Simulation summary

With LAK on r2SCAN geometries, we obtain for an In atom (neighbours O at 2.08, 2.09, 2.18, 2.21 and 2.23 Å; nearest metal Ga at 3.08 Å; 4.6 Å from the defect) at an O vacancy (charge +1; the missing O was bonded to 1 In, 1 Ga and 1 Zn; nearest metals Ga at 1.7 Å, Zn at 2.1 Å, In at 2.4 Å, Zn at 3.0 Å and Ga at 3.5 Å) in amorphous InGaZnO4 (a-InGaZnO4) (remark: not checked against measurements; a learned potential made the glass; the isotropic part lacks core polarization; this form is never the stable one in HSE06) an isotropic ¹¹⁵In hyperfine coupling of 39.2 MHz, a principal ¹¹⁵In hyperfine value (smallest in size) of 37.3 MHz, a principal ¹¹⁵In hyperfine value (middle in size) of 37.5 MHz and a principal ¹¹⁵In hyperfine value (largest in size) of 42.8 MHz.

Calculations on a Mg_i center in trigonal Te with r2SCAN+rVV10 with HSE06 band edges (remark: a further charge may be stable; a lower state may be missing; this method missed its lab check) yield a highest stable charge of 2 e and a lowest stable charge of 0.00 e.

With RPBE//r2SCAN+rVV10, we obtain for the etch reaction ZrF4(s) + 3 C2H6(g) → ZrF(C2H5)3(g) + 3 HF(g) of bulk ZrF4 (space group C2/c) (remark: only r2SCAN+rVV10 has a lab check's verdict) an overall reaction energy per atom removed of 8.05 eV.

Calculations on the gas-phase reaction MoOF4 + cyclo[OSiH2OSiH2OSiH2] → MoO(OSiH2OSiH2OSiH2F)F3 (second reactant: a molecular model of a siloxane ring of three Si; surface modeled: silica) with transition-state theory with Eckart tunneling on r2SCAN-D4//ωB97X-D3(BJ) (ωB97X-V for some structures) (remark: not checked against measurements) yield a log10 of the rate constant in cm³ molecule⁻¹ s⁻¹ (100 °C, high-pressure limit) of -18.2, a log10 of the rate constant in cm³ molecule⁻¹ s⁻¹ (200 °C, high-pressure limit) of -17.4, a log10 of the rate constant in cm³ molecule⁻¹ s⁻¹ (300 °C, high-pressure limit) of -16.9 and a log10 of the rate constant in cm³ molecule⁻¹ s⁻¹ (400 °C, high-pressure limit) of -16.5.